Calculated properties

Crystal, Symmetry, Theory, Remark, Mixing energy relative to AlZrTe and AlZrSe in the P4/nmm structure [meV atom⁻¹]
Al2Zr2TeSe, P4mm, SCAN+rVV10, doubtful: it includes the strain energy of another functional's geometry, 13.45